{"compound": "BaZnPH", "space_group": "P4/nmm", "method": "r2SCAN meta-GGA", "net magnetic moment μ [μ_B/atom]": 0.00}
{"compound": "β-CoGa", "method": "DFT (PBE)", "maximum local magnetic moment [μB]": 0.41, "magnetisation μ0M [T]": 0.00, "unsigned degree of spin polarisation at EF [%]": 0.0, "ferromagnetic stabilization energy relative to the lowest competing magnetic order [meV per magnetic atom]": -6}
{"compound": "BaHfTe3", "space_group": "Pnma", "method": "r²SCAN+rVV10", "ρ [g/cm³]": 6.98, "energy relative to the most stable decomposition products [meV atom⁻¹]": -2, "cohesive energy per atom [eV per atom]": 4.72}
{"compound": "Ba2BiO3I", "space_group": "P21", "method": "r²SCAN+rVV10", "ρ [g/cm³]": 6.43, "energy relative to the most stable decomposition products [meV atom⁻¹]": -11, "cohesive energy per atom [eV per atom]": 4.73}